Simulation summary

Crystal & System & Method & Remark & Result \\
\hline
Si-Si bond cleavage in Si(SiH$_3$)F$_2$-SiH$_3$ (a cluster model of silicon) by OH⁻ in aqueous solution & 1 further explicit water, etchant at 1 mol/L, an alternative to the lowest path found, associative path & DLPNO-CCSD(T)/CBS//B3LYP-D4 plus ωB97M-V/SMD solvation & this method missed its lab check; rough, as a constrained structure stands in for a saddle; with so few waters the barrier may be far off & maximum Gibbs energy rise from the reactants or any minimum to a later transition state at 25 °C 44.0 kJ/mol \\
Si-Si bond oxidation by peracetic acid in water (Si cluster model Si(OH)$_3$-SiH$_2$SiH$_3$) & 3 further explicit waters, etchant at 1 mol/L, multistep oxidation & LC-ωPBE-D3(BJ)/SMD//B3LYP-D4 & this method missed its lab check & maximum Gibbs energy rise from the reactants or any minimum to a later transition state at 25 °C 90.0 kJ/mol; log10 of the per-bond transition state theory rate in s⁻¹ at 25 °C in 1 M etchant -3.0 \\